DFT results

We ran r²SCAN on In at the Σ19 symmetric tilt grain boundary of bcc Mo with boundary plane (116) and tilt axis [1-10] (substituted for the most compressed Mo atom, one solute atom per 0.61 nm² of grain boundary) (remark: this method missed its lab check) and found that its ΔE<sub>seg</sub> (bulk Mo substitutional reference, negative = exothermic segregation) is -0.23 eV.